Computed values

* triclinic InZn3AgS5 [P1, No. 1]: DFT-r2SCAN density 4.48 g/cm³, energy above competing phases 15 meV/atom, cohesive energy 3.24 eV/atom
* orthorhombic ZnIr3 [Imm2, No. 44]: DFT-r2SCAN density 18.99 g/cm³, energy above competing phases -2 meV/atom, cohesive energy 5.83 eV/atom, states at Fermi level 0.44 per eV per atom
* orthorhombic Sn6CuSr2 [Amm2, No. 38]: r²SCAN+rVV10 density 6.30 g/cm³, energy above competing phases 24 meV/atom, cohesive energy 3.60 eV/atom, states at Fermi level 0.34 per eV per atom
* rhombohedral In2Zn3Te6 [R3, No. 146]: r²SCAN+rVV10 density 5.71 g/cm³, energy above competing phases 19 meV/atom, cohesive energy 2.78 eV/atom
* Mo6RuGa [Pm-3]: DFT-r2SCAN density 10.20 g/cm³, energy above competing phases 77 meV/atom, cohesive energy 5.38 eV/atom, states at Fermi level 1.11 per eV per atom
* triclinic WCr15Ca16O48 [P-1, No. 2]: r²SCAN+U density 4.64 g/cm³, energy above competing phases 42 meV/atom
* Pr2PtO4 [Cmce]: DFT-r2SCAN density 8.59 g/cm³, energy above competing phases 9 meV/atom
* monoclinic Al4FeY [P21/m, No. 11]: DFT-r2SCAN density 4.02 g/cm³, cohesive energy 4.20 eV/atom, states at Fermi level 0.327 per eV per atom